{"formula": "Gd₃MnGaS₇", "sg": "P6₃, No. 173", "xc": "r2SCAN and HSE06", "remark": "signs depend on the cell's orientation", "piezoelectric constant d14 [pC/N]": 0.2, "piezoelectric constant d15 [pC/N]": 1.3, "piezoelectric constant d31 [pC/N]": 5.7, "piezoelectric constant d33 [pC/N]": -19.0}
{"formula": "ordered MgGeAs₁.₅P₀.₅", "sg": "C2, No. 5", "xc": "r²SCAN", "remark": "signs depend on the cell's orientation", "piezoelectric constant d14 [pC/N]": 1.7, "piezoelectric constant d16 [pC/N]": -2.3, "piezoelectric constant d21 [pC/N]": -0.6, "piezoelectric constant d22 [pC/N]": -0.4, "piezoelectric constant d23 [pC/N]": 1.2, "piezoelectric constant d25 [pC/N]": 0.2}
{"formula": "zinc-blende AlAs", "sg": "F-43m", "xc": "r²SCAN", "remark": "signs depend on the cell's orientation", "piezoelectric constant d14 [pC/N]": -1.2}
{"formula": "AgCd₂AlSe₄", "sg": "I4̄2m, No. 121", "xc": "r2SCAN+rVV10 and r2SCAN", "remark": "signs depend on the cell's orientation", "piezoelectric constant d14 [pC/N]": -13.0, "piezoelectric constant d36 [pC/N]": -7.5}
{"formula": "ordered AlAs₀.₅P₀.₅", "sg": "P4̄m2, No. 115", "xc": "r²SCAN", "remark": "signs depend on the cell's orientation", "piezoelectric constant d15 [pC/N]": -0.6, "piezoelectric constant d31 [pC/N]": -0.3}
{"formula": "ordered Sr₀.₅Ca₀.₅MoO₄", "sg": "I4̄m2, No. 119", "xc": "r²SCAN", "remark": "signs depend on the cell's orientation", "piezoelectric constant d15 [pC/N]": 2.4, "piezoelectric constant d31 [pC/N]": -0.5}
{"formula": "LiAlSe₂", "sg": "Pna2₁, No. 33", "xc": "r²SCAN", "remark": "signs depend on the cell's orientation", "piezoelectric constant d15 [pC/N]": -6.9, "piezoelectric constant d24 [pC/N]": -3.6, "piezoelectric constant d31 [pC/N]": -1.3, "piezoelectric constant d32 [pC/N]": -3.6, "piezoelectric constant d33 [pC/N]": 4.5}
{"formula": "AgAlGeO₄", "sg": "I4̄, No. 82", "xc": "r²SCAN", "remark": "signs depend on the cell's orientation", "piezoelectric constant d14 [pC/N]": -6.9, "piezoelectric constant d15 [pC/N]": -4.9, "piezoelectric constant d31 [pC/N]": -5.8, "piezoelectric constant d36 [pC/N]": -7.1}
{"formula": "Zn₂MnSbO₆", "sg": "P1, No. 1", "xc": "r2SCAN+U and HSE06", "remark": "signs depend on the cell's orientation", "piezoelectric constant d21 [pC/N]": 0.8, "piezoelectric constant d22 [pC/N]": -2.0, "piezoelectric constant d23 [pC/N]": -0.7, "piezoelectric constant d24 [pC/N]": 6.3, "piezoelectric constant d25 [pC/N]": 0.8, "piezoelectric constant d26 [pC/N]": -0.2}
{"formula": "Gd₃CuGeS₇", "sg": "P6₃, No. 173", "xc": "r2SCAN and HSE06", "remark": "signs depend on the cell's orientation", "piezoelectric constant d14 [pC/N]": 1.7, "piezoelectric constant d15 [pC/N]": 6.1, "piezoelectric constant d31 [pC/N]": 16.7, "piezoelectric constant d33 [pC/N]": -44.9}
{"formula": "HfPtSn", "sg": "F-43m", "xc": "r²SCAN", "remark": "signs depend on the cell's orientation", "piezoelectric constant d14 [pC/N]": 0.0}
{"formula": "CuZnW₂O₈", "sg": "P1, No. 1", "xc": "r2SCAN and HSE06", "remark": "signs depend on the cell's orientation", "piezoelectric constant d31 [pC/N]": -6.7, "piezoelectric constant d32 [pC/N]": 2.0, "piezoelectric constant d33 [pC/N]": -4.6, "piezoelectric constant d34 [pC/N]": -7.6, "piezoelectric constant d35 [pC/N]": -17.7, "piezoelectric constant d36 [pC/N]": -8.2}
{"formula": "Co3Fe(PO4)4", "sg": "Pm", "xc": "r2SCAN+U and HSE06", "remark": "signs depend on the cell's orientation", "piezoelectric constant d31 [pC/N]": -2.4, "piezoelectric constant d32 [pC/N]": 0.6, "piezoelectric constant d33 [pC/N]": 3.1, "piezoelectric constant d35 [pC/N]": 2.8}
{"formula": "ZnIn₂SnP₄", "sg": "I4̄2m, No. 121", "xc": "r²SCAN", "remark": "signs depend on the cell's orientation", "piezoelectric constant d14 [pC/N]": -0.2, "piezoelectric constant d36 [pC/N]": -0.3}
{"formula": "Ag₂MgSnSe₄", "sg": "I4̄2m, No. 121", "xc": "r2SCAN+rVV10 and r2SCAN", "remark": "signs depend on the cell's orientation", "piezoelectric constant d14 [pC/N]": -15.8, "piezoelectric constant d36 [pC/N]": -11.3}
{"formula": "Al₂SnO₄", "sg": "Ama2, No. 40", "xc": "r²SCAN", "remark": "signs depend on the cell's orientation", "piezoelectric constant d15 [pC/N]": 11.6, "piezoelectric constant d24 [pC/N]": 52.0, "piezoelectric constant d31 [pC/N]": 1.9, "piezoelectric constant d32 [pC/N]": 6.6, "piezoelectric constant d33 [pC/N]": 1.3}
{"formula": "MgVSiO5", "sg": "P1", "xc": "r2SCAN+U and HSE06", "remark": "signs depend on the cell's orientation", "piezoelectric constant d31 [pC/N]": 2.7, "piezoelectric constant d32 [pC/N]": 0.2, "piezoelectric constant d33 [pC/N]": 14.0, "piezoelectric constant d34 [pC/N]": -6.4, "piezoelectric constant d35 [pC/N]": -22.5, "piezoelectric constant d36 [pC/N]": 21.1}
{"formula": "Cu₂CdSiSeS₃", "sg": "Cm, No. 8", "xc": "r²SCAN", "remark": "signs depend on the cell's orientation", "piezoelectric constant d11 [pC/N]": 0.2, "piezoelectric constant d12 [pC/N]": -0.1, "piezoelectric constant d13 [pC/N]": -0.3, "piezoelectric constant d15 [pC/N]": 7.8, "piezoelectric constant d24 [pC/N]": -6.7, "piezoelectric constant d26 [pC/N]": -0.9}
{"formula": "chalcopyrite BeGeN₂", "xc": "r²SCAN", "remark": "signs depend on the cell's orientation", "piezoelectric constant d14 [pC/N]": -0.5, "piezoelectric constant d36 [pC/N]": 0.1}
{"formula": "Tl₂CdGeTe₄", "sg": "I4̄2m, No. 121", "xc": "r2SCAN+rVV10 and r2SCAN", "remark": "signs depend on the cell's orientation", "piezoelectric constant d14 [pC/N]": 27.7, "piezoelectric constant d36 [pC/N]": 34.1}
{"formula": "Li8N2Te", "sg": "I41md", "xc": "r²SCAN", "remark": "signs depend on the cell's orientation", "piezoelectric constant d15 [pC/N]": 11.5, "piezoelectric constant d31 [pC/N]": 0.9, "piezoelectric constant d33 [pC/N]": 0.1}
{"formula": "In2VO5", "sg": "Pna21", "xc": "PBEsol+U", "remark": "signs depend on the cell's orientation", "piezoelectric constant d15 [pC/N]": 1.2, "piezoelectric constant d24 [pC/N]": 2.1, "piezoelectric constant d31 [pC/N]": -0.4, "piezoelectric constant d32 [pC/N]": -0.9, "piezoelectric constant d33 [pC/N]": 0.0}
{"formula": "wurtzite-derived Zn₂PN₃", "xc": "r²SCAN", "remark": "signs depend on the cell's orientation", "piezoelectric constant d15 [pC/N]": -3.5, "piezoelectric constant d24 [pC/N]": -1.5, "piezoelectric constant d31 [pC/N]": -1.2, "piezoelectric constant d32 [pC/N]": -1.4, "piezoelectric constant d33 [pC/N]": 3.4}
{"formula": "Ba4Si2Te5Se3", "sg": "P1", "xc": "r2SCAN+rVV10 and r2SCAN", "remark": "signs depend on the cell's orientation", "piezoelectric constant d11 [pC/N]": -0.7, "piezoelectric constant d12 [pC/N]": -0.4, "piezoelectric constant d13 [pC/N]": 1.4, "piezoelectric constant d14 [pC/N]": 0.4, "piezoelectric constant d15 [pC/N]": -0.9, "piezoelectric constant d16 [pC/N]": 3.8}
{"formula": "Zn2TeSe", "sg": "I-42d", "xc": "r2SCAN+rVV10 and r2SCAN", "remark": "signs depend on the cell's orientation", "piezoelectric constant d14 [pC/N]": 0.4, "piezoelectric constant d36 [pC/N]": 0.6}
{"formula": "Mg₂FeTeO₆", "sg": "P1, No. 1", "xc": "r2SCAN+U and HSE06", "remark": "signs depend on the cell's orientation", "piezoelectric constant d21 [pC/N]": 1.1, "piezoelectric constant d22 [pC/N]": -0.6, "piezoelectric constant d23 [pC/N]": -0.3, "piezoelectric constant d24 [pC/N]": 0.4, "piezoelectric constant d25 [pC/N]": -0.8, "piezoelectric constant d26 [pC/N]": 0.8}
{"formula": "VO₂F", "sg": "Cc, No. 9", "xc": "r²SCAN", "remark": "signs depend on the cell's orientation", "piezoelectric constant d11 [pC/N]": 39.3, "piezoelectric constant d12 [pC/N]": -15.3, "piezoelectric constant d13 [pC/N]": -11.4, "piezoelectric constant d15 [pC/N]": 59.5, "piezoelectric constant d24 [pC/N]": 14.0, "piezoelectric constant d26 [pC/N]": 4.8}
{"formula": "La₃Ga₅ZrO₁₄", "sg": "P321, No. 150", "xc": "r²SCAN", "remark": "signs depend on the cell's orientation", "piezoelectric constant d11 [pC/N]": -2.4, "piezoelectric constant d14 [pC/N]": 3.2}
{"formula": "ordered MgSn₀.₅Ge₀.₅N₂", "sg": "Pmn2₁, No. 31", "xc": "r²SCAN", "remark": "signs depend on the cell's orientation", "piezoelectric constant d15 [pC/N]": 6.1, "piezoelectric constant d24 [pC/N]": 4.4, "piezoelectric constant d31 [pC/N]": 2.3, "piezoelectric constant d32 [pC/N]": 4.1, "piezoelectric constant d33 [pC/N]": -7.0}
{"formula": "Bi₆TiO₈(PO₄)₂", "sg": "C2, No. 5", "xc": "r²SCAN", "remark": "signs depend on the cell's orientation", "piezoelectric constant d14 [pC/N]": 5.5, "piezoelectric constant d16 [pC/N]": -0.4, "piezoelectric constant d21 [pC/N]": -4.4, "piezoelectric constant d22 [pC/N]": -17.7, "piezoelectric constant d23 [pC/N]": -4.5, "piezoelectric constant d25 [pC/N]": -6.8}
{"formula": "GaS", "sg": "R3m, No. 160", "xc": "r2SCAN+rVV10 and r2SCAN", "remark": "signs depend on the cell's orientation", "piezoelectric constant d15 [pC/N]": 1.8, "piezoelectric constant d22 [pC/N]": -1.6, "piezoelectric constant d31 [pC/N]": 0.0, "piezoelectric constant d33 [pC/N]": 0.4}
{"formula": "CdSb₂", "sg": "Pna2₁, No. 33", "xc": "r2SCAN+rVV10 and r2SCAN", "remark": "signs depend on the cell's orientation", "piezoelectric constant d15 [pC/N]": 0.0, "piezoelectric constant d24 [pC/N]": -1.8, "piezoelectric constant d31 [pC/N]": -0.1, "piezoelectric constant d32 [pC/N]": -3.5, "piezoelectric constant d33 [pC/N]": 2.8}